tetragonal Ga2MgGeN4 [P-42m] | a fit to the RPA's screening (on r²SCAN's bands) | inverse screening length: 1.40 Å⁻¹
CsZn4As3 [P4/mmm] | a fit to the RPA's screening (on r²SCAN's bands) | inverse screening length: 1.21 Å⁻¹
orthorhombic NaCsF2 [Pnma] | a fit to the RPA's screening (on r²SCAN's bands) | inverse screening length: 1.35 Å⁻¹
trigonal NiSrTeO6 [P312] | a fit to the RPA's screening (on r²SCAN's bands) | inverse screening length: 1.35 Å⁻¹
monoclinic AlMg2CaSrLiN4 [P2_1/m] | a fit to the RPA's screening (on r²SCAN's bands) | inverse screening length: 1.32 Å⁻¹
orthorhombic Sc2IF5 [Cmmm] | a fit to the RPA's screening (on r²SCAN's bands) | inverse screening length: 1.21 Å⁻¹
cubic SrF2 [Fm-3m] | a fit to the RPA's screening (on r²SCAN's bands) | inverse screening length: 1.46 Å⁻¹
In2GaN3 [Cmc21] | a fit to the RPA's screening (on r²SCAN's bands) | inverse screening length: 1.33 Å⁻¹
ScInAl2O6 [R3] | a fit to the RPA's screening (on r²SCAN's bands) | inverse screening length: 1.49 Å⁻¹
monoclinic SnAlInZnN4 [Pc] | a fit to the RPA's screening (on r²SCAN's bands) | inverse screening length: 1.36 Å⁻¹
orthorhombic ZnCdO2 [Pna2_1] | a fit to the RPA's screening (on r²SCAN's bands) | inverse screening length: 1.31 Å⁻¹
orthorhombic TiNF [Pmmn] | a fit to the RPA's screening (on r²SCAN's bands) | inverse screening length: 1.34 Å⁻¹
monoclinic Li2H4TeO6 [C2/m] | a fit to the RPA's screening (on r²SCAN's bands) | inverse screening length: 1.42 Å⁻¹
orthorhombic Zn3Na4S5 [Pnma] | a fit to the RPA's screening (on r²SCAN's bands) | inverse screening length: 1.21 Å⁻¹
hexagonal Pb3LiSiSe4Br3 [P6_3] | a fit to the RPA's screening (on r²SCAN's bands) | inverse screening length: 1.15 Å⁻¹
CaHgF4 [P4/mmm] | a fit to the RPA's screening (on r²SCAN's bands) | inverse screening length: 1.46 Å⁻¹
hexagonal GeSi3C4 [P6_3mc] | a fit to the RPA's screening (on r²SCAN's bands) | inverse screening length: 1.42 Å⁻¹
orthorhombic Al2Si2O7 [Pnma] | a fit to the RPA's screening (on r²SCAN's bands) | inverse screening length: 1.32 Å⁻¹
berlinite (AlPO4) [P3121] | a fit to the RPA's screening (on r²SCAN's bands) | inverse screening length: 1.40 Å⁻¹
cubic CdTe [Pa-3] | a fit to the RPA's screening (on r²SCAN's bands) | inverse screening length: 1.16 Å⁻¹
Li5Ag4AuSc6In4O20 [C2/m] | a fit to the RPA's screening (on r²SCAN's bands) | inverse screening length: 1.39 Å⁻¹
LiCuAl2S4 [P21] | a fit to the RPA's screening (on r²SCAN's bands) | inverse screening length: 1.25 Å⁻¹
rhombohedral PbHfB2O6 [R-3] | a fit to the RPA's screening (on r²SCAN's bands) | inverse screening length: 1.38 Å⁻¹
monoclinic In2GeTe6 [C2/c] | a fit to the RPA's screening (on r²SCAN's bands) | inverse screening length: 1.09 Å⁻¹